bismuth scandate in No. 161
functional: r2SCAN+rVV10, without spin-orbit coupling, over all directions
mean electron mass: 0.69 electron masses